Simulation summary

When gaseous TiFI3 is calculated with ωB97X-D3(BJ), the electric dipole moment is 0.71 D.
When gaseous Er2(OtBu)2(C5H5)4 (from the P21/c crystal, 2 f.u. per primitive cell) is calculated with rev-vdW-DF2, the electric dipole moment is 0.00 D, the lowest harmonic frequency is 39 cm^-1, the average length of the Er–O bonds is 2.255 Å, the average length of the Er–C bonds is 2.666 Å and the mean bridged Er–Er separation is 3.482 Å.
We ran ωB97X-D3(BJ) on gaseous GeClI3 and found that its electric dipole moment is 0.88 D.
We ran rev-vdW-DF2 on gaseous Os(C11H18)(cod) (C11H18 has SMILES C=C(CC(C)=C([CH2-])C)[C-](C)C) (from the crystalline phase in P21/c with Z_prim = 4, hypothetical structure borrowing the Ru analogue's packing) and found that its electric dipole moment is 2.20 D and its average length of the Os–C bonds is 2.244 Å.
We ran ωB97M-V without VV10//ωB97X-D3(BJ) on gaseous PH2(NiPr2) (name: (diisopropylamino)phosphine) and found that its electric dipole moment is 1.50 D.
We ran ωB97X-D3(BJ) on gaseous RhO(EtCp) and found that its electric dipole moment is 5.11 D.
We ran ωB97X-D3(BJ) on gaseous V(N(CH3)2)3(CH3O) and found that its electric dipole moment is 1.27 D.
When gaseous Zr(OMe)4(OMe2) (name: (dimethyl ether)tetramethoxozirconium) is calculated with ωB97M-V without VV10//ωB97X-D3(BJ), the electric dipole moment is 1.72 D.
We ran ωB97X-D3(BJ) on gaseous Zr(CH3C(O)O)Cl3 and found that its electric dipole moment is 4.64 D.
We ran rev-vdW-DF2 on gaseous Cu4(C6H6F9O3P)4(O2CCF3)4 (C6H6F9O3P has SMILES FC(F)(F)COP(OCC(F)(F)F)OCC(F)(F)F) (from the C2/c structure with 2 formula units per primitive unit cell, ordered representation of a disordered crystal) and found that its electric dipole moment is 2.00 D, its average length of the Cu–O bonds is 2.098 Å and its average length of the Cu–P bonds is 2.117 Å.
When gaseous Fe(C17H29)(C17H23) (C17H29 has SMILES CC(C)(C)c1cc(C(C)(C)C)[c-](C(C)(C)C)c1, C17H23 has SMILES CC(C)(C)c1c[c-](C(C)(C)C)c2ccccc12) (from the crystal with space group P21/c, 4 formula units per primitive cell) is calculated with rev-vdW-DF2, the electric dipole moment is 0.71 D and the average length of the Fe–C bonds is 2.087 Å.
When gaseous Sn(NH2)2Cl2 is calculated with ωB97X-D3(BJ), the electric dipole moment is 1.84 D.
We ran ωB97X-D3(BJ) on gaseous Sc(CH3NC(CH3)NCH2)Cp2 and found that its electric dipole moment is 2.04 D.
When gaseous Ta(OH)I4 is calculated with ωB97X-D3(BJ), the electric dipole moment is 2.56 D.
We ran ωB97X-D3(BJ) on gaseous RuO3(Si(CH3)3(O))Cl (remark: a species has a lower, rearranged form; a ground state's spin is unsure) and found that its electric dipole moment is 2.22 D.
We ran rev-vdW-DF2 on gaseous AlC9H23N2, the monomer of Al2(tBu)4(CH5N2)2 (CH5N2 has SMILES CN[NH-]) (from the crystalline phase in P21/c with Z_prim = 4, hypothetical structure borrowing the Ga analogue's packing) and found that its electric dipole moment is 2.94 D.